First-principles data

Crystal; Space group; Theory; Electron effective mass [electron masses]
Bi1 O1 S2 Sb1; P4/nmm; r²SCAN+D3(BJ); 0.11
As2 Cd1 Mg1 Rb2; P-4m2; r²SCAN; 0.13
Nb2 S5; C2/c; vdW-DF3-opt2; 0.22
Al2PAsO8; Cmmm; r²SCAN; 0.39
AuRhS2; R-3m; PBEsol; 0.33
In1 Li1 O4 Zn2; I-42m; PBEsol; 0.21
Mg2Al2Se3Te2; P-3m1; rVV10; 0.31
Mg2 S2 Te3 Zn3; Imm2; PBEsol; 0.14